Calculated properties

According to HSE06+D3(BJ), NaGaSTe [P-3m1, no. 164] has a formation energy of -0.26 eV per atom. According to DFT-r2SCAN, Ga2Al2As3Sb [Cmm2, no. 35] has a formation energy of -0.44 eV per atom. According to DFT (LDA), TiTaNb4N6 [P-6m2, no. 187] has a formation energy of -1.57 eV per atom. At the DFT-PBEsol level, Ti2Ge [I4/mmm, no. 139] shows a formation energy of -0.66 eV per atom. According to DFT-PBEsol, Lu4PdPt3P4 [Fmm2, no. 42] has a formation energy of -1.30 eV per atom. At the DFT-r2SCAN level, LuHf3Pd4 [Cm, no. 8] shows a formation energy of -0.74 eV per atom. According to DFT (LDA), Mg3Zn3SSe2Te3 [Pm] has a formation energy of -0.74 eV per atom. At the optB88-vdW level, ScTlSSe [P-6m2, no. 187] shows a formation energy of -1.50 eV per atom. According to PET-OMAD-S+D3(BJ) (machine-learned potential), Bi4Te3S3 [Pmn2_1, no. 31] (remark: doubtful: it relaxed to a cell whose proportions differ from the given one's by over 8%) has a formation energy of -0.30 eV per atom. At the PET-OMAD-S (machine-learned potential) level, Cd2Hg4TeS3Se2 [P1] shows a formation energy of -0.30 eV per atom. At the DFT-PBEsol level, NaAlSnO4 [I-4, no. 82] shows a formation energy of -2.09 eV per atom. At the PBEsol+D3 level, Zn3Se2Te [P3m1] shows a formation energy of -0.41 eV per atom. According to BEEF-vdW, PtNi2Ge4 [R-3m, no. 166] has a formation energy of -0.24 eV per atom. At the DFT (LDA) level, Ga4BAs5 [I-4m2, no. 119] (remark: doubtful: it includes the strain energy of another functional's geometry) shows a formation energy of -0.14 eV per atom. At the r2SCAN+rVV10 level, BiSF [P3m1, no. 156] shows a formation energy of -1.40 eV per atom. According to PET-OMat-S (machine-learned potential), CsNa2LaCl6 [R3, no. 146] has a formation energy of -2.26 eV per atom. According to SCAN, NaAuPbTe2 [P2/c, no. 13] (remark: doubtful: it includes the strain energy of another functional's geometry) has a formation energy of -0.53 eV per atom. At the DFT-r2SCAN level, CaMgS2O8 [R-3, no. 148] shows a formation energy of -2.20 eV per atom. At the r2SCAN+D3(BJ)-ATM level, KRbLaBiSe4 [P2/m, no. 10] shows a formation energy of -1.51 eV per atom. At the DFT-PBEsol level, GeSiO4 [C222_1, no. 20] shows a formation energy of -2.28 eV per atom. According to DFT-HSE06, sodium thioantimonate [I-43m, no. 217] has a formation energy of -0.84 eV per atom. At the PET-MAD-S 1.6 (machine-learned potential) level, In3Al3N2Sb4 [P3m1] shows a formation energy of 0.05 eV per atom. According to DFT (LDA), MgZn3S4 [P3m1, no. 156] has a formation energy of -1.05 eV per atom. According to PET-OMAD-S+D3(BJ) (machine-learned potential), MgCd3Te4 [P3m1, no. 156] has a formation energy of -0.39 eV per atom.